At the HSE level, the (10-10) surface of PdNi2 [P-3m1] (9.0 Å film) shows a work function φ of 4.41 eV.